{"formula": "triclinic TiCrCN", "sg": "No. 2", "case": "neutral C antisite on the N site, supercell of 32 atoms", "xc": "r2SCAN-L", "remark": "doubtful: the result may owe much to the strain of another method's geometry", "density of states within about 0.4 eV of the Fermi level [states/eV per atom]": 0.335, "spin polarisation near the Fermi level [%]": 1.20, "net spin moment of the cell [μB]": 0.914}
{"formula": "trigonal Zr₂S₃", "sg": "No. 163", "case": "neutral vacant Zr site (site 3 of 3), supercell of 40 atoms", "xc": "DFT (r2SCAN)", "density of states within about 0.4 eV of the Fermi level [states/eV per atom]": 0.384}